Calculated properties

Calculations on trigonal Co2In3 in P-3m1 with PBEsol yield a volume of 17 Å³/atom.